Computed values

Pt3 Sc2 Ti1 (Immm, #71) by DFT (r2SCAN) -> volume 17.6 Å³/atom
Hf4 Mn5 V3 (Amm2, #38) by DFT (r2SCAN) -> volume 15.7 Å³/atom